## ZnGaInO4 (P2/m), O_i-H_i associate, ordered cations, ground-state configuration in each charge state
HSE06 results
remark: not checked against measurements
formation enthalpy change ΔH_f of the defect (q = +1, E_F = E_VBM) at -1.5% hydrostatic volumetric strain: 258 meV
formation enthalpy change ΔH_f of the defect (q = +1, E_F = E_VBM) at +1.5% hydrostatic volumetric strain: -250 meV
formation energy at -2% (001) biaxial strain relative to the unstrained crystal, charge state +1, Fermi level at the valence band maximum: 11 meV
formation energy at +2% (001) biaxial strain relative to the unstrained crystal, charge state +1, Fermi level at the valence band maximum: 22 meV
formation energy change ΔE_form at the VBM for defect charge +1 (uniaxial stress ∥ [100], -1% strain): 39 meV
formation energy change ΔE_form at the VBM for defect charge +1 (uniaxial stress ∥ [100], +1% strain): -38 meV

## nickel at the coincidence-lattice interface of copper (111) with the nitrogen-terminated (0001) face of WC-type TaN, solute on the most compressed Cu site, one per 0.66 nm², 4:3 cell match, 30° rotation, TaN strain -0.6% and -0.6%
r2SCAN results
remark: not checked against measurements; an idealized interface, with no sites tried inside the TaN
solute segregation energy, referenced to a substitutional site in bulk Cu (negative values favour segregation): -0.05 eV

## otherwise hydrogen-covered silicon (001)-(2×1) surface with SB steps in the rebonded configuration, reaction SiHCl(g) → SiHCl* (addition to dangling bonds; the Si atom bridges the two sites) at the two atoms of the upper terrace's last dimer (bare Si and bare Si), 4.73 nm² surface cell
r2SCAN+rVV10 results
smaller of the two new Si–Si bond distances in the product structure: 2.32 angstrom
length after reaction of the longer of the two Si-Si bonds formed: 2.32 angstrom

## AlN (amorphous), reaction Al-N + H2 → Al-H + H-N of one molecule with one Al-N bond, for cleavage of one 1.79 Å bond chosen for its low final-state energy, with attack on Al bound to 4 N and the leaving N bridging 3 Al at 107° and 136° to the cleaved bond
PBE0-D3(BJ) on r2SCAN+rVV10 geometries results
remark: a learned potential made the glass
calculated HOMO–LUMO gap at Γ of the initial molecule-free cell: 4.14 eV
calculated HOMO–LUMO gap of the reactant-complex cell at Γ: 4.22 eV

## thermal ALD of Ru on Ru(0001) from Ru(acac)3, then Al(CH3)3, doses: 10 Pa for 2 s then 100 Pa for 10 s, with 5 s purges, acac: acetylacetonate
a mean-field microkinetic model on RPBE//rev-vdW-DF2 (worse than guessing on published processes) results
remark: this model missed its lab check; the model has no sink for the precursor's carbon, so any that stays limits growth; no growth of Ru, with solid C favoured; that may be false, as this functional puts deposition too far uphill; not yet steady
net number of Ru atoms deposited per unit area per cycle at 300 °C: 0.00 atoms/nm²

## regular O atom near the interface of amorphous Al2O3 on β-Ga2O3(-201), 3.4 Å into the amorphous Al2O3 from interface 2, total charge +1, reaction: O-H → H on another O, sought towards the channel's middle
HISS + transition-state theory with a kT/h prefactor results
remark: one path at one site in one model; not checked against measurements
order of magnitude, log10(k/s⁻¹), of the forward rate with zero-point vibrational energy correction at 125 °C: 6.0
order of magnitude, log10(k/s⁻¹), of the forward rate with zero-point vibrational energy correction at 400 °C: 9.1

## monoclinic HfO2 (P21/c), F on O's site, charge -1, on the O site with 3 Hf at 2.04 to 2.14 Å
r2SCAN results
remark: such values missed their lab check
initial-state O 1s core-level binding-energy shift relative to the perfect crystal (single atom 2.9 Å from the defect center, lower value of the 2 inequivalent sites at that distance): -0.24 eV
initial-state O 1s core-level shift (CLS, binding-energy scale) from pristine bulk for one atom in the shell 2.9 Å from the defect center, higher in value of the shell's 2 site classes: -0.04 eV
O 1s E_B(defective) − E_B(pristine) in the initial-state picture for an atom 3.0 Å from the defect centre: -0.24 eV
O 1s E_B(defective) − E_B(pristine) in the initial-state picture for an atom 3.3 Å from the defect centre: -0.06 eV
O 1s E_B(defective) − E_B(pristine) in the initial-state picture for an atom 3.6 Å from the defect centre: -0.03 eV
O 1s E_B(defective) − E_B(pristine) in the initial-state picture for an atom 5.5 Å from the defect centre: -0.27 eV

## amorphous SiO2 slab bearing 4.1 OH per square nanometer of surface, band of the antisymmetric Si-O stretch of O bonded to two Si (one mode per cell) at the reacting site after the step O-H* + SiCl4 → O-SiCl3* + HCl, cell area 1.5 nm²
PBEsol results
remark: not checked against measurements; one small patch, and a learned potential made the glass; the product may have lower forms
IR intensity per cell from the dynamic dipole normal to the surface: 290 km/mol

## F-43m SiGe containing 8.7×10²⁰ cm⁻³ of Bi_Si defects (3.7% of Si sites), chemically ordered alloy, periodic neutral impurities, r2SCAN lattice of the undoped host, spin-orbit coupling neglected
r2SCAN results
remark: not checked against measurements
Fermi energy referenced to the CBM (RBA, dopant-free host, same electron density): 0.260 eV
electronic density of states at E_F from the undoped band structure, rigidly filled with the same number of conduction electrons: 5.3e+21 per eV per cm³

## GaAs (F-43m) with Te on 6.25% of the As sites (1.4×10²¹ cm⁻³), periodic array of neutral dopants, at the undoped r2SCAN lattice, no spin-orbit coupling
HSE06 on r2SCAN geometries results
remark: this method missed its lab check; the sampled k-points may miss some valleys
E_F relative to the VB edge: 2.148 eV
blue shift of the absorption edge: 0.904 eV
m*_e,opt: 0.236 m₀
bare free-carrier plasmon energy: 2.83 eV

## bare Mo(110), reaction AlCl3 → AlCl2* + Cl* (dissociative adsorption), 1.12 nm² cell
rev-vdW-DF2//r2SCAN+rVV10 results
remark: not checked against measurements; other bonds change too
reaction energy ΔE, separated reactants → product: -3.55 eV

## amorphous WO3 with 4.1 OH per nm² (a model of tungsten's native oxide), reaction O-H* + MoO2(acac)2 → O-MoO(OH)(acac)2* (MoO2(acac)2 = bis(acetylacetonato)dioxomolybdenum), 1.46 nm² cell, gas at 10 Pa
transition-state theory on rev-vdW-DF2//r2SCAN+rVV10 results
remark: this method missed its lab check on sticking probabilities; a lower path may exist; one patch of a glass that a learned potential made; with estimated vibrations
log10 of the first-order rate constant for reaction of the adsorbed species, in s⁻¹, at 250 °C: 3.0

## cyclo[CH(O)CH2CHCHCHCHCH2CH]_ad + O_ad → cyclo[C(O)CH2CHCHCHCHCH2CH]_ad + OH_ad on the (111) surface of Cu
harmonic transition-state theory on optB88-vdW//rev-vdW-DF2 results
remark: the same calculation in rev-vdW-DF2 missed its lab check on barriers
lg(k_f/s⁻¹) at 200 °C, site-normalised, unit coverages: 3.0
lg(k_f/s⁻¹) at 300 °C, site-normalised, unit coverages: 4.9
lg(k_f/s⁻¹) at 400 °C, site-normalised, unit coverages: 6.3
common logarithm of the rate constant of the back reaction in s⁻¹ per site, at 300 °C and unit coverages: -4.0

## gas-phase dissociative electron attachment e⁻ + GaCl(NMe2)2 → GaCl(NMe2)⁻ + NMe2
B2GP-PLYP-D3(BJ)//ωB97X-D3(BJ) results
remark: not checked against measurements
thermochemical threshold E_th(0 K): 0.86 eV

## bixbyite Y2O3, v_Y, charge +2, spin 3/2, on the Y site with 6 O at a mean 2.28 Å, about C2 symmetry, nucleus: Y with 6 O at 2.23 to 2.32 Å, 2.28 Å from the atom with the most spin, mean of 2 alike
PBEsol on HSE06 geometries results
remark: the state is in doubt; the ground state is unsure
spin-up minus spin-down electron count in the atom's Voronoi cell: -0.004 electrons

## Ir(111) slab, initially bare, with N surface coverage of 15.7 atoms per square nanometre, 0.76 nm² surface cell
RPBE//r2SCAN+rVV10 results
remark: a rebuilt layer, which a real surface needn't reach; r2SCAN+rVV10 missed its lab check on level shifts
φ: 5.63 eV
work function change upon surface modification: 0.28 eV